Computed values

* 4H-silicon carbide in P6$_{3}$mc, substitutional magnesium on the carbon site (MgC), 2a site, CN = 4 (Si), d$_{avg}$ = 1.89 Å: r2SCAN with HSE06 band edges (remark: an unsure finite-size correction; the host's gap may be too narrow) (4+/3+) transition level above the valence band 0.79 eV, (4+/3+) transition level below the conduction band 2.35 eV, (3+/2+) triple donor level above the valence band 1.30 eV, (3+/2+) triple donor level below the conduction band 1.83 eV